Simulation summary

| Compound | Space group | Case | Method | Computed energy gap [eV] |
|---|---|---|---|---|
| ordered Cd0.4Hg0.6Te(100) slab | No. 44 | film thickness 9.2 Å | r2SCAN | 1.21 |